Simulation summary

Task: estimate the PBE result for ordered CoGe0.5Si0.5 in P21.
Answer: shortest distance from Co to its first shell of neighbours 2.292 Å and longest distance from Co to its first shell of neighbours 2.910 Å

Task: estimate the PBEsol result for RhPtCo3Al10 in Pm.
Answer: shortest distance from Co to its first shell of neighbours 2.382 Å and longest distance from Co to its first shell of neighbours 2.698 Å

Q: What does r2SCAN give for Co3TaTi2 in Cm?
A: The shortest distance from Co to its first shell of neighbours is 2.396 Å and the longest distance from Co to its first shell of neighbours is 2.959 Å.

Task: estimate the PBE result for CoNi2Ru in Cc.
Answer: shortest distance from Co to its first shell of neighbours 2.487 Å and longest distance from Co to its first shell of neighbours 2.614 Å

Q: What does PBE give for CoMnNi6 in C2/m?
A: The shortest distance from Co to its first shell of neighbours is 2.485 Å and the longest distance from Co to its first shell of neighbours is 2.505 Å.

Task: estimate the PBE result for RuIrCo2 in C2/m.
Answer: shortest distance from Co to its first shell of neighbours 2.578 Å and longest distance from Co to its first shell of neighbours 2.674 Å

Q: What does LDA give for B4Co3Fe5 in Cm?
A: The shortest distance from Co to its first shell of neighbours is 2.095 Å and the longest distance from Co to its first shell of neighbours is 2.633 Å.

Task: estimate the r2SCAN result for Co2InSb in P21.
Answer: shortest distance from Co to its first shell of neighbours 2.498 Å and longest distance from Co to its first shell of neighbours 3.281 Å

Task: estimate the PBE result for Co2NiS2Sn2 in C2/m.
Answer: shortest distance from Co to its first shell of neighbours 2.182 Å and longest distance from Co to its first shell of neighbours 2.182 Å